Computed values

Task: estimate the r²SCAN result for CaSc₂SnO₆ [R3].
Answer: static dielectric constant 15

Task: estimate the GGA-PBEsol result for Ba₂GaNbO₆ [Fm3̄m] ((111) in-plane biaxial strain of -1.5%).
Answer: static dielectric constant 28

Task: estimate the GGA-PBEsol result for InGaSSe₂ [Cc] ((010) plane strained biaxially by -1.5%, remaining dimensions unchanged) (remark: doubtful).
Answer: static dielectric constant 13

Task: estimate the r²SCAN+D3(BJ) result for strontium trisulfide [Aea2] (remark: doubtful).
Answer: static dielectric constant 11

Task: estimate the r²SCAN+D4 result for CsKAuSb [P2₁/m] (at p = 2 GPa) (remark: doubtful).
Answer: static dielectric constant 10

Q: What does GGA-PBEsol give for ordered MgS₀.₂Se₀.₈ [I4/mmm] ((001) in-plane biaxial strain of -0.75%)?
A: The static dielectric constant is 17.

Task: estimate the r²SCAN result for Sr₂La₂Ag₂Se₅S [C2/m].
Answer: static dielectric constant 16

Q: What does GGA-PBEsol give for ZnSc₂HfO₆ [R3̄]?
A: The static dielectric constant is 19.

Q: What does GGA-PBEsol give for La₆MoO₁₂ [R3̄] (at p = 8 GPa)?
A: The static dielectric constant is 22.

Task: estimate the r²SCAN+D3(BJ) result for CdTiTeO₆ [P312].
Answer: static dielectric constant 15

Q: What does LDA give for Rb₃ReO₄ [I4̄2m] (with the lattice vectors of Cs₃ReO₄)?
A: The static dielectric constant is 13.

Task: estimate the GGA-PBEsol result for Ba₄As₂BrI [R3̄m] (remark: doubtful).
Answer: static dielectric constant 15